1. Cu2Ga2ScY (P-3m1), P = 3 GPa: DFT-r2SCAN volume 17.2 Å³ per atom
2. Hg2MnZnS2Se2 (P1): DFT-PBEsol volume 23.8 Å³ per atom